{"formula": "clean anatase TiO₂(101) surface", "case": "surface Ti atom (bonded to 5 O, and to Cl of the adsorbate; 0.6 Å below the adsorbate-free surface's top heavy atom) beside reacted SiCl4 (split into Cl3Si (on O and Ti) and Cl (on Ti)), coverage 0.86 per nm²", "xc": "PBEsol ΔSCF on r2SCAN+rVV10 geometries", "remark": "its lab check passed, but had no case like this; other products may be lower; less sure for a transition metal in a compound", "Ti 2p3/2 binding energy shift relative to the substrate peak [eV]": 0.14}
{"formula": "NH/TiN(111) (1 ML, bulk-continuation N sites)", "case": "Ti atom (in C9H21O3Ti; bonded to 3 O, and to N of the surface) of the adsorbed product of the step N-H* + Ti(OiPr)4 → N-Ti(OiPr)3* + iPrOH, coverage 1.08 per nm²", "xc": "r2SCAN ΔSCF on r2SCAN+rVV10 geometries", "remark": "its lab check passed, but had no case like this; an idealized termination; the product may have lower forms; less sure for a transition metal in a compound", "Ti 2p3/2 binding energy shift relative to the substrate peak [eV]": 1.39, "initial-state contribution to the Ti 2p3/2 core-level shift relative to the substrate peak [eV]": 0.87, "ΔBE_final(Ti 2p3/2) vs. substrate peak [eV]": 0.52}
{"formula": "bare (001) surface of C54-TiSi₂", "case": "Ti atom (bonded to 4 Br, and to 2 Si and 2 Ti of the surface) of intact adsorbed TiBr4, coverage 0.64 per nm²", "xc": "RPBE ΔSCF on r2SCAN+rVV10 geometries", "remark": "its lab check passed, but had no case like this; the thin slab distorts; the surface is metastable, as it has a lower form; partly dissociated, with a bond stretched by over 18%; less sure for a transition metal in a compound", "Ti 2p3/2 binding energy shift relative to the substrate peak [eV]": 0.93}